{"compound": "Zn₂NiO₄", "space_group": "Imma", "system": "(101) slab, top layer Zn, then 4 O", "method": "r²SCAN", "workfunction [eV]": 6.82}
{"compound": "Ag₀.₈₇₅Cu₀.₁₂₅InSe₂", "space_group": "I-42d", "system": "disordered solid solution", "method": "r2SCAN+rVV10", "mean first-shell distance R for Ag–Se pairs [Å]": 2.63, "mean first-shell distance R for Cu–Se pairs [Å]": 2.43}
{"compound": "monoclinic CaGa₂O₄", "system": "promethium on the calcium site, site 4e at 0.46 0.24 0.15", "method": "HSE", "remark": "4f levels left out", "(+1/0) donor level above the valence band [eV]": 4.83, "(+1/0) donor level below the conduction band [eV]": 0.05}
{"compound": "MgIrF₆", "space_group": "R-3", "system": "(0001) slab, top layer a half layer of Mg, then 3 F, from the bulk band edges", "method": "HSE", "electron affinity (EA) [eV]": 7.98}
{"compound": "Nd₇S₆Cl₉", "space_group": "P2/c", "system": "(100) slab, top layer a half layer of Cl, then Cl and Nd, from the bulk band edges", "method": "r2SCAN+rVV10", "remark": "4f levels left out", "electron affinity (EA) [eV]": 3.05}
{"compound": "YPt4In4", "space_group": "P63/mmc", "system": "neutral Y vacancy, Y-rich", "method": "r²SCAN", "E_f [eV]": 4.93}
{"compound": "Mg₀.₂₅Pd₀.₇₅F₂", "space_group": "P4₂/mnm", "system": "disordered solid solution", "method": "r²SCAN", "formation enthalpy [eV per atom]": -2.00}
{"compound": "YPdSi₂", "space_group": "Pnma", "system": "(100) slab, top layer Y, then Si", "method": "r²SCAN", "workfunction [eV]": 3.72}